Ga2Se3 [No. 164] / r2SCAN+rVV10 / ρ 5.63 g cm⁻³ / formation energy ΔE_cp relative to the most competing phases 169 meV per atom / cohesive energy per atom 3.36 eV per atom [observed: Ga2Se3 (phase not stated): cohesive energy = 3.37 eV per atom (heats of formation)]
Pb7HfSn8Te16 [No. 1] / r2SCANh / ρ 7.25 g cm⁻³ / formation energy ΔE_cp relative to the most competing phases 84 meV per atom
ScSe3 [No. 11] / optB86b-vdW / ρ 5.05 g cm⁻³ / formation energy ΔE_cp relative to the most competing phases 111 meV per atom / D(E_F) 0.48 per eV per atom
LiBa2Cu [P63/mmc] / vdW-DF-cx / ρ 3.91 g cm⁻³ / D(E_F) 0.50 per eV per atom
CaLaFeSbO6 [P1] / r2SCAN+U / ρ 5.94 g cm⁻³ / formation energy ΔE_cp relative to the most competing phases 21 meV per atom
Al4Sb3As [No. 121] / r2SCAN+rVV10 / ρ 4.15 g cm⁻³ / formation energy ΔE_cp relative to the most competing phases 16 meV per atom / cohesive energy per atom 3.62 eV per atom
BiTa63N64 [No. 225] / r2SCAN / ρ 15.02 g cm⁻³ / formation energy ΔE_cp relative to the most competing phases 401 meV per atom / cohesive energy per atom 7.27 eV per atom / D(E_F) 0.28 per eV per atom
tetragonal CdP2 / r2SCAN / ρ 4.13 g cm⁻³ / formation energy ΔE_cp relative to the most competing phases -46 meV per atom / cohesive energy per atom 2.82 eV per atom [observed: CdP2 (α, Pna21): density = 4.19 g/cm³ (single crystal, directly measured density)]
Tl2Ba2Ca3Cu4O12 [No. 139] / r2SCAN / ρ 6.60 g cm⁻³ / formation energy ΔE_cp relative to the most competing phases 5 meV per atom / cohesive energy per atom 4.60 eV per atom / D(E_F) 0.09 per eV per atom
Ta2NbPd3 [Pmma] / r2SCAN / ρ 13.33 g cm⁻³ / formation energy ΔE_cp relative to the most competing phases 81 meV per atom / cohesive energy per atom 6.06 eV per atom / D(E_F) 0.63 per eV per atom
Hf24VGe15 [Imm2] / PBEsol / ρ 12.26 g cm⁻³ / formation energy ΔE_cp relative to the most competing phases 48 meV per atom / D(E_F) 0.71 per eV per atom
MnNi6Al [No. 225] / r2SCAN / ρ 8.16 g cm⁻³ / formation energy ΔE_cp relative to the most competing phases 17 meV per atom / cohesive energy per atom 4.64 eV per atom / D(E_F) 0.54 per eV per atom
Sc3ZnGa2 [Cmcm] / r2SCAN / ρ 4.85 g cm⁻³ / formation energy ΔE_cp relative to the most competing phases 42 meV per atom / cohesive energy per atom 3.77 eV per atom / D(E_F) 0.67 per eV per atom
Sc2InN [P63/mmc] / r2SCAN / ρ 5.30 g cm⁻³ / formation energy ΔE_cp relative to the most competing phases 39 meV per atom / cohesive energy per atom 5.14 eV per atom / D(E_F) 0.54 per eV per atom
MnFe6Ga6 [R-3m] / r2SCAN / ρ 7.55 g cm⁻³ / formation energy ΔE_cp relative to the most competing phases 211 meV per atom / cohesive energy per atom 3.65 eV per atom / D(E_F) 0.36 per eV per atom
LiCu2As2 [C2/m] / r2SCAN / ρ 5.75 g cm⁻³ / formation energy ΔE_cp relative to the most competing phases 14 meV per atom / cohesive energy per atom 3.27 eV per atom / D(E_F) 0.24 per eV per atom
Bi7Ga16WS32 [No. 79] / r2SCAN / ρ 4.57 g cm⁻³ / formation energy ΔE_cp relative to the most competing phases 54 meV per atom / cohesive energy per atom 3.60 eV per atom
YRu2Ge2 [I4/mmm] / r2SCAN / ρ 8.21 g cm⁻³ / formation energy ΔE_cp relative to the most competing phases -91 meV per atom / cohesive energy per atom 5.60 eV per atom / D(E_F) 0.44 per eV per atom
Ac2Cu3 [No. 63] / r2SCAN / ρ 8.60 g cm⁻³ / formation energy ΔE_cp relative to the most competing phases 7 meV per atom / cohesive energy per atom 3.90 eV per atom / D(E_F) 0.60 per eV per atom
Cd7Be8SnO16 [No. 82], no spin / r2SCANh / ρ 6.14 g cm⁻³
Bi4MgO8 [No. 2] / r2SCAN / ρ 8.29 g cm⁻³ / formation energy ΔE_cp relative to the most competing phases 89 meV per atom / cohesive energy per atom 3.96 eV per atom
Mg2In2Se5 [No. 164] / r2SCAN+rVV10 / ρ 4.86 g cm⁻³ / formation energy ΔE_cp relative to the most competing phases 11 meV per atom / cohesive energy per atom 3.52 eV per atom
Hf5Zr3N2 [No. 12] / r2SCAN / ρ 10.57 g cm⁻³ / formation energy ΔE_cp relative to the most competing phases 9 meV per atom / cohesive energy per atom 6.68 eV per atom / D(E_F) 0.54 per eV per atom
Cu2MnSiTe4 [No. 121] / r2SCAN+rVV10 / ρ 5.57 g cm⁻³ / formation energy ΔE_cp relative to the most competing phases 23 meV per atom / cohesive energy per atom 3.52 eV per atom